Simulation summary

Q: What does r2SCAN give for K₂Li₂AsBr in R3m (pressurized to 1 GPa)?
A: The atomic volume is 32 Å³/atom.

Q: What does PBEsol give for In3NP2 in P3m1?
A: The B_0 is 77 GPa.

Q: What does PBE+U give for Li3FeNi2O6 in C2/m?
A: The largest local magnetic moment (spin contribution) is 4.220 μB.

Q: What does PBE give for a nanosheet of GeSb₂Te₄ (GST124) (remark: doubtful)?
A: The E_vac − E_CBM is 4.2 eV.